[LAK on r²SCAN geometries] 4H-SiC (P63mc) at a substitutional S doping level of 7.6×10²⁰/cm³ (1.56% of Si lattice sites), supercell with periodic neutral dopants, hexagonal site, 4 nearest-neighbour C, lattice vectors of the undoped host (r2SCAN), site symmetry m, scalar-relativistic (no SOC) (remark: not checked against measurements; another form is close in energy, and other methods may prefer it; other states lie between the host-like edges): computed HOMO–LUMO gap of the doped supercell over the sampled k-points = 1.431 eV
[HSE06 on r²SCAN geometries] heavily sulfur-doped silicon (Fd-3m, 3.12% of sites substituted, 1.5×10²¹ cm⁻³), periodic dopants in charge state q = 0, undoped lattice parameters from r2SCAN, w/o SOC (remark: not checked against measurements; a negative gap means that bands overlap; its carriers are neither clearly free nor bound): computed HOMO–LUMO gap of the doped supercell over the sampled k-points = -0.027 eV
[LAK on r²SCAN+rVV10 geometries] heavily Sn-doped γ-InSe (R3m), [Sn] = 3.4×10²⁰ cm⁻³ (2% of In sites), bulk layered crystal, periodic array of neutral dopants, site beside 3 Se and 1 In (in its layer's upper half, along z), at the undoped r2SCAN+rVV10 lattice, site symmetry m, no spin-orbit coupling (remark: not checked against measurements; another form is close in energy, and other methods may prefer it): computed HOMO–LUMO gap of the doped supercell over the sampled k-points = 0.297 eV
[r²SCAN on r²SCAN+rVV10 geometries] WS2 (2H polytype, P63/mmc) containing 7.7×10²⁰ Hf atoms per cm³ on 4.17% of its W lattice sites, layered crystal in bulk form, neutral dopant superlattice, r2SCAN+rVV10 cell parameters of the undoped host, SOC excluded (remark: not checked against measurements; its carriers just fill a band of the ordered array, and might be free in a random alloy): computed HOMO–LUMO gap of the doped supercell over the sampled k-points = 0.080 eV
[HSE06 on r²SCAN geometries] Tl-doped ZnO (P63mc, 2.78% of Zn sites substituted, 1.2×10²¹ cm⁻³), periodic dopants in charge state q = 0, undoped lattice parameters from r2SCAN, w/o SOC (remark: not checked against measurements; its carriers are neither clearly free nor bound): computed HOMO–LUMO gap of the doped supercell over the sampled k-points = 0.009 eV
[TASK on r²SCAN geometries] R3m InGaZnO4 with Se substituted for 1.56% of the O atoms (7.7×10²⁰ cm⁻³), Ga and Zn in separate layers, periodic neutral dopants, site beside 1 Ga and 3 Zn, undoped r2SCAN lattice, site symmetry 3m, no SOC (remark: not checked against measurements; another form is close in energy, and other methods may prefer it): computed HOMO–LUMO gap of the doped supercell over the sampled k-points = 2.284 eV